Computed values

Na2HfTe3 in #12 / r2SCAN meta-GGA / volume per atom: 29.9 Å³ per atom
Pr2CF2 in #164 / HSE06+D3 / volume per atom: 16.9 Å³ per atom
SrNi2P4 in #70 / r2SCAN meta-GGA / volume per atom: 16.7 Å³ per atom
LaMg4Ag2 in P42/mnm / r2SCAN meta-GGA / volume per atom: 22.9 Å³ per atom